CoGeMo2Se6 in P-3m1, #164 | r2SCAN+rVV10 | cell volume per atom: 20.1 Å³/atom
Fe6CrW3Ge2 in P3m1, #156 | r2SCAN meta-GGA | cell volume per atom: 12.9 Å³/atom